First-principles data

formula, symmetry, method, remark, formation energy [eV per atom]
Hf2InN, R3m, AM05, doubtful: it includes the strain energy of another functional's geometry, -1.18
BaLaRu2Ge2, P4mm, vdW-DF-C09, -, -0.54
AgAu3Al4, I4mm, optB88-vdW, doubtful: it includes the strain energy of another functional's geometry, -0.32
LaAs2O4I, P4/mmm, DFT-r2SCAN, -, -1.66
CaRh2GaGe, I4mm, DFT-r2SCAN, -, -0.83
Rb3AuBr2, Immm, TPSS, doubtful: it includes the strain energy of another functional's geometry, -1.27
Pb5HgSe6, C2/m, DFT-HSE06, -, -0.51
CrFe4Pd, F-43m, rVV10, doubtful, 0.06
YCoSi, P4/nmm, SevenNet-l3i5 (machine-learned potential), -, -0.77
VSn2Se6, R-3, HSE06+D3(BJ), not the ground state; doubtful, -0.44
Hf2NbSb, P4/mmm, DFT-HSE06, -, -0.41
ZnAgSb, P4/nmm, DFT-PBEsol, -, 0.05
BaCa2LaNi, P4/mmm, r²SCAN+rVV10, -, -0.04
NiInSn, I4/mmm, MACE-MPA-0 (machine-learned potential), -, -0.10
ordered Zr0.25Ti0.75N, I4/mmm, r²SCAN+SOC, -, -1.89
La2YRu3Si6, C2/m, DFT-r2SCAN, -, -0.78
Pb2GeSSe5, P3m1, DFT (LDA), -, -0.11
Li2MgIn, Fm-3m, BEEF-vdW, -, -0.22
HfTa2Ge2Si4, C222, DFT-PBEsol, -, -0.52
PbSnO3, Cmcm, r²SCAN+rVV10, -, -1.64
Al2In2AsBi3, Pmm2, N12, -, 0.11
BaPb2Br5Cl, Cm, PET-OMat-S (machine-learned potential), -, -1.54
InGa3NAs3, Pm, r²SCAN+D3(BJ), -, -0.28
RbNa2P, R-3m, DFT-HSE06, -, -0.28
RhNi3Zn4, P4/mmm, PET-OMat-S (machine-learned potential), -, -0.29
Hg3SbS4, P-43m, LDA+SOC, doubtful: it includes the strain energy of another functional's geometry, -0.05
GePbC3, R-3m, optB88-vdW, -, 1.21
VCu3, Pm-3m, rVV10, -, 0.24
ScAgS2, P3m1, DFT-r2SCAN, -, -1.43
Ti4CuZn, P4/mmm, DFT-PBEsol, -, -0.15
WNb2Rh3, P4/mmm, r²SCAN+rVV10, -, -0.35
Mg2AlIn3O8, R-3m, DFT-r2SCAN, -, -2.36